At the r2SCAN level, orthorhombic KNbO3 (-1.6% biaxial strain in the (010) plane) shows a total energy per atom referenced to zero strain of 7.332 meV/atom and a mean in-plane normal stress in the tension-positive convention of -5.793 GPa.
At the r2SCAN level, KNaTiF6 (P312) shows an a of 5.631 Å, a length of lattice vector c of 5.372 Å, a ρ of 2.521 g cm⁻³, a mean NN distance of 2.008 Å, a smallest first-neighbour distance of fluorine of 1.876 Å and a longest F–neighbour distance in the first coordination sphere of 1.876 Å.
At the WC level, Ga2NP (R3m) shows a theoretical bandgap of 0.00 eV.
At the HISS level, NbTa2Mo3 (Amm2) (on the lattice of NbW2Mo3) shows a theoretical bandgap of 0.00 eV.